Calculated properties

Q: What does r2SCAN give for Mg<sub>6</sub>SSe<sub>2</sub>Te<sub>3</sub> in Pm?
A: The m<sub>h</sub>* (harmonic average over directions) is 0.699 m_e.

Task: estimate the LAK result for Sn<sub>2</sub>TeO<sub>5</sub> in P-42<sub>1</sub>c.
Answer: m<sub>h</sub>* (harmonic average over directions) 4.451 m_e

Task: estimate the rVV10 result for Si2H4O2SSe in Pc (at 2 GPa).
Answer: m<sub>h</sub>* (harmonic average over directions) 3.469 m_e

Task: estimate the AK13 result for Cu<sub>2</sub>AuInTiSe<sub>4</sub> in P-42m (remark: doubtful).
Answer: m<sub>h</sub>* (harmonic average over directions) 0.847 m_e

Task: estimate the r2SCAN result for antimony trisulfide (Sb<sub>2</sub>S<sub>3</sub>) in R-3c (0.5 GPa).
Answer: m<sub>h</sub>* (harmonic average over directions) 0.719 m_e and median optical transition energy E<sub>med</sub> 3.651 eV

Q: What does r2SCAN give for RbScS<sub>2</sub> in P6<sub>3</sub>/mmc (constrained to the CsScS<sub>2</sub> lattice)?
A: The m<sub>h</sub>* (harmonic average over directions) is 0.614 m_e.

Q: What does r²SCAN-L give for B<sub>7</sub>NP<sub>6</sub> in I-4m2 (biaxially strained by +3% in the (001) plane)?
A: The m<sub>h</sub>* (harmonic average over directions) is 0.333 m_e.

Task: estimate the r2SCAN result for CaHfN2O8 in P-3 (remark: doubtful).
Answer: m<sub>h</sub>* (harmonic average over directions) 1.771 m_e

Q: What does SG4 give for Al7N2P5 in I-4m2?
A: The m<sub>h</sub>* (harmonic average over directions) is 0.372 m_e.

Q: What does GLLB-SC give for ZrSnSe<sub>2</sub>S<sub>2</sub> in P-4?
A: The m<sub>h</sub>* (harmonic average over directions) is 1.580 m_e.

Task: estimate the r2SCAN result for KYbBr<sub>3</sub> in Pm-3m (biaxially strained by -0.75% in the (111) plane) (remark: doubtful).
Answer: m<sub>h</sub>* (harmonic average over directions) 1.345 m_e

Experiment gives unstrained ZnSe (zincblende, F-43m) a hole mass of 0.6 m_e (300 K).
Task: estimate the LDA result for wurtzite zinc selenide (uniaxially strained by +3% along [11-20], zero transverse strain).
Answer: m<sub>h</sub>* (harmonic average over directions) 0.241 m_e, ΔE vs. the undeformed cell 6.711 meV per atom and applied uniaxial stress (σ > 0 for tension) 3.205 GPa

Q: What does rev-vdW-DF2 give for Mo3S4Se2 in Cm (at 2 GPa)?
A: The m<sub>h</sub>* (harmonic average over directions) is 0.732 m_e.

Task: estimate the rVV10 result for ordered Cd<sub>0.75</sub>Zn<sub>0.25</sub>Se in R3m.
Answer: m<sub>h</sub>* (harmonic average over directions) 0.104 m_e

Q: What does PBEsol give for MnAlSi in Pnma (remark: doubtful)?
A: The m<sub>h</sub>* (harmonic average over directions) is 1.177 m_e.

Q: What does r2SCAN give for Ca2TiO4 in P4122 (+1.5% uniaxial strain along [001])?
A: The m<sub>h</sub>* (harmonic average over directions) is 2.086 m_e.